First-principles data

Calculations on the band of the O-H stretch of hydrogen-bonded OH bonded to two Zr (3 modes per cell) at the reacting site before the step O-H* + SiMe3(NMe2) → O-SiMe3* + HNMe2 on ZrO2(001) (monoclinic, hydroxylated, 7.5 bridging OH/nm²) (1.1 nm² cell) with rev-vdW-DF2 yield an average length of the stretching bonds of 0.988 angstrom.

With r2SCAN+rVV10, we obtain for layered hexagonal Al0.75Sc0.25N alloyed with Ca and Hf (4.17% and 4.17% of the cation sublattice, respectively), flat layers imposed (stress-free, one quasi-random Al32Sc12Hf2Ca2N48 cell) (remark: not checked against measurements) an E − Ewz of 95.9 meV per formula unit.

Calculations on the N dopant at the O site of amorphous Ga-Zn-O with cation ratio Ga:Zn = 1:2 (at an O site originally bonded to Ga at 1.85 Å, Zn at 2.01 Å, Zn at 2.01 Å, Zn at 2.10 Å) with HSE06 (relaxed in HSE06) (remark: a learned potential made the glass; not checked against measurements, and a related check on crystals missed; the RPA puts such levels lower in energy; one site in one model; may include the glass's own relaxation) yield a transition level ε(-/+) measured down from the CBM of 1.59 eV.

Calculations on the reaction H2S → SH* + H* (dissociative adsorption) on adsorbate-free InP(110) (1.47 nm² cell) with rev-vdW-DF2//r2SCAN+rVV10 (remark: r2SCAN+rVV10 missed its lab check on barriers) yield a surface reaction barrier from the adsorbed reactant, E_act of 0.84 eV, a TS energy vs. separated reactants of 0.05 eV and a reverse barrier of 1.07 eV.

Calculations on the decomposition of AlH(CH3)2* to AlH(CH3)* + CH3* on Cl-covered Al/Co-terminated CoAl(110) at 6.6 Cl/nm² (0.91 nm² cell) with optB88-vdW//rev-vdW-DF2 (remark: the same calculation in rev-vdW-DF2 missed its lab check on clean surfaces' barriers; a bond is so stretched that an adsorbate may be little more than its pieces; an adsorbed state may be short-lived; the barrier may be too high, as the path starts above the reactants' lowest state; further bonds break past the saddle) yield a reverse Ea relative to isolated adsorbed products of 0.63 eV.

Calculations on Al on Si's site next to O on N's site in β-Si3N4 (space group P63/m) (on the N site with 3 Si neighbours at a mean 1.73 Å, net spin 0 μB at charge 0 and 1 μB at charge -1) with hybrid DFT (HSE06) (remark: one charge is never the lowest (negative U); one vibration describes it poorly; from an extrapolated curve; such values missed their lab check) yield a Huang–Rhys factor in charge state -1, starting from the geometry of charge state 0 of 51.

Calculations on the Ge–H complex (Ge_Al–H_i) in AlN (charge 0, Cs symmetry, local vibrational mode: the 3rd highest of 3) with RPBE at r2SCAN's lattice yield an ω_harm of 1327 cm⁻¹.

With LC-ωPBE-D3(BJ)/SMD//B3LYP-D4, we obtain for the cleavage of the Ge–O bond by HF in water for the Ge(OH)3-OGe(OH)3 cluster model of GeO2 (2 further explicit waters, etchant at 1 mol/L, associative path) (remark: this method missed its lab check; in ωB97M-V/SMD it lies below a neighboring minimum, so is no barrier from that side) a Gibbs energy ΔG of transition state 2 (transfer of hydrogen) relative to the infinitely separated reactants at 25 °C of 24.0 kJ/mol.

With DFT (r2SCAN), we obtain for an O atom (bonded to 3 Ga; 3.49 Å from the defect) at an O vacancy (charge 0; the missing O was bonded to 3 Ga; nearest metals Ga at 1.4 Å, Ga at 1.8 Å, Ga at 2.2 Å, Ga at 2.8 Å and Ga at 3.0 Å) in amorphous Ga2O3 (remark: not checked against measurements; a learned potential made the glass; with the core hole its sign may differ) an initial-state O 1s binding energy relative to the average for oxygen in the defect-free film of -0.26 eV and an initial-state ΔBE(O 1s) vs. the same atom without the defect of -0.10 eV.

Calculations on the P–P complex (P_Ge–P_Si) in zinc-blende Si0.5Ge0.5 (space group F-43m) (an ordered alloy, charge +1, spin 1/2, about C3v symmetry, nucleus: Ge with 4 Si at 2.40 Å, 6.19 Å from the atom with the most spin, mean of 3 alike) with DD-PBE0 on HSE06 geometries yield a site spin magnetisation (Voronoi-cell integration) of 0.017 electrons.

Calculations on the band of the Si-O stretch of OH bonded to Si (the lower in wavenumber of 2 such; 3 modes per cell) at the reacting site after the step O-H* + Hf(NMe2)4 → O-Hf(NMe2)3* + HNMe2 on 4H-SiC(0001) with one Si–OH bond at every outermost Si atom (1.0 nm² cell) with rev-vdW-DF2 (remark: an idealized termination; the product may have lower forms) yield an average length of the stretching bonds of 1.668 angstrom.

With r2SCAN+rVV10, we obtain for Si(111) slab with I surface coverage of 10.4 atoms per square nanometre, built from the bare (2×2) surface with adatoms and rest atoms (1.53 nm² cell) (remark: a rebuilt layer, which a real surface needn't reach) a mean net atomic charge (Bader) of added I with 1 Si neighbours of -0.49 e and an average I–Si distance for added I with 1 bonded Si neighbours of 2.477 angstrom.

With DFT (r2SCAN), we obtain for Nb on Pb's site in PbZrO3 (space group Pbam) (on the 4h site with 8 O neighbours at a mean 2.73 Å) (remark: the spin is unsure) a number of singly occupied orbitals in the +3 charge state of 0.0, a number of singly occupied orbitals in the +1 charge state of 2, a number of singly occupied orbitals in the -5 charge state of 0.0 and a Nb site-projected magnetic moment inside the PAW augmentation sphere, defect charge +1 of 1.39 μ_B.

Calculations on the band of the rock of CH2 bonded to Al and C (mixed with the Al-O stretch of OH bonded to Al and Hf; bend of OH bonded to Al and Hf; the higher in wavenumber of 2 such; one mode per cell) at the reacting site after the step O-H* + AlEt3 → O-AlEt2* + C2H6 on hydroxylated (-111) surface of monoclinic HfO2 with 2.3 terminal OH/nm² and 2.3 bridging OH/nm² (1.3 nm² cell) with rev-vdW-DF2 (remark: not checked against measurements; the product may have lower forms) yield an IR band intensity per simulation cell (electric field along the surface normal) of 32 km/mol.

With DFT (r2SCAN), we obtain for an In atom (bonded to 5 O; 3.64 Å from the defect) at an O vacancy (charge 0; the missing O was bonded to 2 In, 1 Ga and 1 Zn; nearest metals Zn at 1.6 Å, Ga at 1.7 Å, In at 2.4 Å, In at 2.6 Å and In at 3.5 Å) in amorphous In-Ga-Zn-O (In:Ga:Zn = 2:3:1) (remark: not checked against measurements; a learned potential made the glass; with the core hole its sign may differ) an initial-state In 1s binding energy relative to the average for indium in the defect-free film of 0.15 eV and an initial-state ΔBE(In 1s) vs. the same atom without the defect of -0.04 eV.

With rev-vdW-DF2 with HSE06 band edges, we obtain for Mo at an interstitial site (Mo_i) in ordered Mg0.125Zn0.875Se (space group F-43m) (an ordered alloy, with the pure elements as reservoirs) (remark: a lower state may be missing; not checked against measurements) a defect formation energy E^f for a mid-gap Fermi level of 4.00 eV and a stable charge state q at midgap EF of 2 e.

With LAK on r2SCAN geometries, we obtain for a Zn atom (bonded to 4 O; 2.36 Å from the defect) at interstitial H (charge -1; as a hydroxyl; nearest metals Zn at 2.2 Å, Zn at 2.4 Å, Ga at 2.5 Å, Ga at 3.0 Å and Ga at 3.0 Å) in amorphous GaZnO_x (Ga/Zn = 1/1) (remark: such values missed their lab check; a learned potential made the glass; metals trap two of the electrons; includes a lasting rearrangement of the glass) a C_Q(⁶⁷Zn) of 14.0 MHz.

Calculations on a surface Si atom (bonded to 4 Ni and Si, and to C of the adsorbate; 0.1 Å above the adsorbate-free surface's top heavy atom; one of 2 alike) beside intact adsorbed CpH on bare, unpassivated NiSi(010) (space group No. 62, Pnma setting, b shortest) (coverage 0.89 per nm²) with RPBE ΔSCF on r2SCAN+rVV10 geometries (remark: its lab check passed, but had no case like this; the thin slab distorts; the surface is metastable, as it has a lower form) yield a binding energy of the Si 2p3/2 photoemission line (zero at the Fermi level, calibrated using one measured line) of 99.36 eV and a Si 2p3/2 chemical shift referenced to the substrate's own Si 2p3/2 line of -0.32 eV.

With r2SCAN+rVV10, we obtain for orthorhombic antipolar HfO2 (space group No. 61, Pbca) containing yttrium on 6.25% of its cation sites and charge-balancing oxygen vacancies on 1.56% of its O sites (clamped to the polar phase's (111) plane at -1% biaxial strain, in its own lowest orientation, one quasi-random Hf30Y2O63 cell) an average effective coordination number of Y of 6.9, an average first-shell bond length of Y of 2.274 angstrom, an average effective coordination number of Hf of 6.7, an average first-shell bond length of Hf of 2.121 angstrom, an average effective coordination number of O of 3.4 and an average first-shell bond length of O of 2.126 angstrom.

Calculations on Pd replacing Zn (Pd_Zn) in ordered ZnSe0.25S0.75 (space group P-43m) (an ordered alloy) with DD-RSH-CAM yield a photoluminescence linewidth at 300 K for recombination of a valence-band hole with the defect in charge state -1 of 0.32 eV.

With HSE06-D3(BJ)//r2SCAN+rVV10 with a ωB97M-V cluster correction, we obtain for the etch step (*Ge)GeBr3 + HF(g) + H2O(g) → *GeH + GeBr3F(g) + H2O(g) (HF breaking the last Ge-Ge back bond, with H2O as the proton's relay) on hydrogen-terminated germanium (111) with one Ge-H bond per top-layer atom (1.25 nm² cell) (remark: r2SCAN+rVV10 missed its lab check on barriers; a lower path may exist) an E(TS) − E(adsorbed reactants) of 2.92 eV, an ETS (relative to separated reactants) of 2.20 eV and an activation energy of the reverse reaction starting from the adsorbed products of 2.14 eV.

With PBEsol on r2SCAN geometries, we obtain for a recoiling N atom in GaN (space group P63mc) (wurtzite structure, bonded to 4 Ga, 192-atom cell at 0 K, kicked along [0.11 0.08 -0.19 -1], 10° from pointing at a bonded neighbour, on a line that passes 0.3 Å from the Ga atom 1.9 Å ahead, one trajectory after a recoil of 32.6 eV) (remark: not checked against measurements) a trajectory's peak potential energy above that of the defect-free crystal of 25.47 eV.

Calculations on the reaction H2* → 2 H* on Si-terminated C54-TiSi2(111) precovered with 17.6 H per nm² (1.36 nm² cell) with RPBE//rev-vdW-DF2 (remark: the layer has a lower arrangement that the search missed; the barrier may be too high, as the path starts above the reactants' lowest state; the surface itself rearranges; the layer rearranges into a higher form than its reference, and a lower one may exist; the search may have missed a lower arrangement of the layer; may include a further rebuilding of the surface; DFT didn't follow the whole path; it binds differently on the clean surface) yield a transition-state energy relative to that on the clean surface, both referenced to the gas phase of 0.30 eV.

Calculations on a C atom (in CH3; bonded to 3 H, and to Al of the surface) of reacted GaMe3 (split into C2H6Ga (on O) and CH3 (on Al)) on clean surface of Al2O3 in the amorphous phase (coverage 0.90 per nm²) with HSE06 ΔSCF on r2SCAN+rVV10 geometries (remark: not checked against measurements; one small patch, and a learned potential made the glass; other products may be lower) yield a C 1s core-level shift (CLS) referenced to C with 3 H and one Ga as bonded neighbors in the free TMGa molecule of -0.75 eV.

With r2SCAN+rVV10, we obtain for layered hexagonal ZnO doped with 8.33 cat% Be, held flat (clamped to the wurtzite phase's (0001) plane at +3% biaxial strain, one quasi-random Zn44Be4O48 cell) (remark: not checked against measurements) a total energy relative to the wurtzite-structure film of 127.0 meV per formula unit.

With harmonic transition-state theory on rev-vdW-DF2, we obtain for the conversion of surface-bound Zn(C2H5)2 and WCl6 into surface-bound Zn(C2H5)2Cl and WCl5 on W(110) (remark: this method missed its lab check on barriers; a bond is so stretched that an adsorbate may be little more than its pieces; only an estimate, as no saddle converged) a log10 of the reverse rate coefficient in s⁻¹ per surface site at 300 °C, for unit coverages of the reacting species of -13.1.

With LAK with a full core hole on r2SCAN geometries, we obtain for an O atom (neighbours In at 2.03 Å (which has 5 O), In at 2.04 Å (5 O), In at 2.16 Å (6 O); 3.88 Å from the defect) at an O vacancy (charge 0; the missing O was bonded to 1 In and 2 Ga; nearest metals In at 1.4 Å, Ga at 1.8 Å, Ga at 2.3 Å, In at 3.5 Å and In at 3.5 Å) in amorphous In-Ga-Zn-O (In:Ga:Zn = 3:1:1) (remark: such values missed their lab check; a learned potential made the glass; it may ionize in a larger cell) an O K-edge NEXAFS onset shift referenced to the same atom without the defect of -0.44 eV and an O K-edge XAS centroid shift vs. the same atom in the defect-free structure of 0.25 eV.

Calculations on the Ag_Cu–P_Cu defect pair in Cu (space group Fm-3m) (108-site supercell, 3.61 Å apart, on lattice sites 3.57 Å apart, sharing 4 host neighbours) with DFT (r2SCAN) (remark: this method missed its lab check on indium's pairs in Cu and Ag) yield an Eb (positive if bound) of 0.007 eV.

Calculations on the H-intercalated hcp Ru(0001) / hcp Ru(0001) junction at 3.5 H atoms per nm² (listed from the bottom up, close-packed rows parallel) with DFT (PBEsol) (remark: the same calculation in r2SCAN missed its lab check; an idealized interface) yield a W_sep at the weakest cut of 5.52 J m-2.

Calculations on gaseous SiCl2(CO) (name: carbonyldichlorosilicon) with binary-encounter-Bethe (BEB) theory on G0W0 levels//ωB97X-D3(BJ) (remark: not checked against measurements) yield an ionization rate constant Kiz for Maxwellian electrons at Te = 2 eV of 3.3e-16 m³/s, an ionization rate constant Kiz for Maxwellian electrons at Te = 3 eV of 2.8e-15 m³/s, an ionization rate constant Kiz for Maxwellian electrons at Te = 5 eV of 1.8e-14 m³/s and an ionization rate constant Kiz for Maxwellian electrons at Te = 10 eV of 9.4e-14 m³/s.

With r2SCAN+rVV10, we obtain for the band of the Si-O stretch of O bonded to Si and Zr (mixed with the Zr-O stretch of O bonded to Si and Zr; one mode per cell) at the reacting site after the step O-SiMe3* + ZrCl4 → O-ZrCl3* + SiMe3Cl (earlier: SiMe3(NMe2) binds at O-H and loses NMe2 as HNMe2) on α-cristobalite SiO2(101) with 4.9 single silanols per nm² (1.6 nm² cell) (remark: the product may have lower forms) an average length of the stretching bonds of 1.624 angstrom, a Cartesian harmonic force constant k coupling the two atoms along their bond of 22.5 eV/Å² and a relative weight of the specified vibration in the band of 49 %.

With optB86b-vdW on r2SCAN geometries, we obtain for Ga diffusing by the vacancy mechanism in AlOs (space group Pm-3m) (on Al's site, paired with a vacancy of Al, rich limits set by the pure elements or spontaneous vacancies, ignoring other compounds) (remark: the same calculation in r2SCAN missed its lab check; an upper bound; diffusion in real samples may be far faster) an Os-rich activation energy for diffusion via equilibrium vacancies of 5.65 eV and an Al-rich activation energy for diffusion via equilibrium vacancies of 6.39 eV.